Simulation summary

| Formula | Symmetry | Case | Method | Result |
|---|---|---|---|---|
| CaAuAl | Pnma | neutral Au self-interstitial (Au_i), calculated in a cell of 24 atoms | r2SCAN meta-GGA | electronic density of states near the Fermi level (within about 0.4 eV) 0.413 states/eV per atom |
| ordered PdNiGe1.25Si0.75 | Pm | - | HSE06 hybrid DFT | electronic density of states near the Fermi level (within about 0.4 eV) 0.233 states/eV per atom |
| SrPdGe3 | I4mm | - | HSE06 hybrid DFT | electronic density of states near the Fermi level (within about 0.4 eV) 0.284 states/eV per atom |
| Ta2Au | Fmmm | Zr substituting for Ta, 12.5% Zr | HSE03 | electronic density of states near the Fermi level (within about 0.4 eV) 0.656 states/eV per atom |
| ZrNbSe2Te2 | P2/m | Bi-on-Te substitution (Bi_Te), sublattice concentration 1/8 | HSEsol | electronic density of states near the Fermi level (within about 0.4 eV) 0.423 states/eV per atom |
| Eu2Mg4SiGe3 | Amm2 | - | BEEF-vdW | electronic density of states near the Fermi level (within about 0.4 eV) 0.979 states/eV per atom; degree of spin polarisation around EF 67.01 %; largest atomic spin magnetic moment 6.615 μB |
| In3Al2As5 | C2/m | neutral As vacancy (site 2 of 3), 30-atom cell | GAM | electronic density of states near the Fermi level (within about 0.4 eV) 0.361 states/eV per atom |
| Ba3MgAg3 | P-1 | - | r2SCAN meta-GGA | electronic density of states near the Fermi level (within about 0.4 eV) 0.677 states/eV per atom |
| Sc2AuAg3 | P4mm | Ga-on-Au substitution (Ga_Au), sublattice concentration 1/4 | r2SCAN meta-GGA | electronic density of states near the Fermi level (within about 0.4 eV) 0.310 states/eV per atom |
| Ti2Co3NiGe4 | C222 | - | DFT-LDA | electronic density of states near the Fermi level (within about 0.4 eV) 0.873 states/eV per atom |
| NbMoB2 | Amm2 | Ta substituting for Nb, 1 in 7 | DFT (PBEsol) | electronic density of states near the Fermi level (within about 0.4 eV) 0.372 states/eV per atom |
| Pd3Bi2MnO8 | P-1 | Pb-on-Bi substitution (Pb_Bi), sublattice concentration 1/4 | r2SCAN+rVV10 | electronic density of states near the Fermi level (within about 0.4 eV) 0.099 states/eV per atom; degree of spin polarisation around EF 6.79 %; total magnetic moment per cell 5.858 μB; largest atomic spin magnetic moment 2.647 μB |
| Mg5Rh6P | C2/m | - | r2SCAN meta-GGA | electronic density of states near the Fermi level (within about 0.4 eV) 0.335 states/eV per atom |
| Au2SbF8 | C2/m | - | r2SCAN+D3(BJ) | electronic density of states near the Fermi level (within about 0.4 eV) 0.066 states/eV per atom |
| Hf3Si2 | P4/mbm | Pd-on-Si substitution (Pd_Si), with 6.25% palladium | HSE06 hybrid DFT | electronic density of states near the Fermi level (within about 0.4 eV) 0.516 states/eV per atom |
| Hf4Mn | I4/m | neutral C interstitial (C_i), calculated in a cell of 25 atoms | r2SCAN+rVV10 | electronic density of states near the Fermi level (within about 0.4 eV) 0.822 states/eV per atom |